crystal  symmetry  system  functional  remark  lowest optical phonon at the zone centre (negative if imaginary) [cm⁻¹]
wurtzite Si0.5Ge0.5  -  -  PW91  -  70.71
Ga2Al3N2As3  Cm  -  PET-OMat-S (machine-learned potential)  -  81.34
YScN2  P4/mmm  +5.4% shear strain between [001] and [110]  GGA-PBE  -  -169.9
HAsS3  R-3  -  PBE+D3  -  -1121
HfPtS2Se2  Pm  -  r2SCAN+rVV10  -  68.42
AgCuN  Cmce  -  PET-OMAD-S (machine-learned potential)  doubtful: it relaxed to a cell whose proportions differ from the given one's by over 8%  48.48
Ge3S2Se  Immm  -  MACE-MPA-0 (machine-learned potential)  -  -91.73
zinc-blende HgSe  -  +4.5% equibiaxial strain in (001), other strain components zero  GGA-PBE  -  88.08
ordered SnS1.5Se0.5  P3m1  -  PBE+D3(BJ)  -  29.14
InAlAsSb  Pmm2  +2.4% biaxial strain in the (001) plane  PET-MAD-S 1.6 (machine-learned potential)  -  62.42
CdHgSSe  P3m1  -1.5% [11-20] uniaxial strain  PET-OMat-S (machine-learned potential)  -  31.61
wurtzite GaAs  P6_3mc  at 0.5 GPa  GGA-PBE  -  54.32
wurtzite InP  P6_3mc  -  GGA-PBEsol  -  52.09
ordered Ga0.5Al0.5Sb  R3m  -  PET-MAD-S 1.6 (machine-learned potential)  -  45.37
alpha-Ga2O3  R-3c  -  PET-OMAD-S (machine-learned potential)  -  145.6
TiSiO4  Cmmm  (010) in-plane biaxial strain of +1.6%  LDA  -  -91.90